V_O–2H complex near the Al$_{2}$O$_{3}$/In$_{0.5}$Ga$_{0.5}$As(110) interface, in amorphous Al$_{2}$O$_{3}$, 0.3 Å from interface 1, where Al$_{2}$O$_{3}$ meets the top (110) surface of In$_{0.5}$Ga$_{0.5}$As by DFT-r2SCAN (remark: one site in one model; shallow levels aren't counted; includes a wider rearrangement of the stack) => charge state stable throughout the band gap of In$_{0.5}$Ga$_{0.5}$As 2 e